formula & space group & case & functional & d$_{min}$(Ga–N) at peak stress (neighbor pairs of the unstrained lattice) [Å] & largest separation of initially neighbouring gallium and nitrogen atoms at the highest stress reached [Å] & d$_{min}$(Sc–N) at peak stress (neighbor pairs of the unstrained lattice) [Å] & largest separation of initially neighbouring scandium and nitrogen atoms at the highest stress reached [Å] \\
\hline
gallium nitride (GaN) & #186 & ordered alloy formed by replacing 1 out of every 8 Ga atoms with Sc, wurtzite structure, neutral Ga7ScN8 cell of symmetry P3m1, in tension along [0001], other stresses relaxed & r2SCAN & 1.95 & 2.32 & 2.07 & 2.25 \\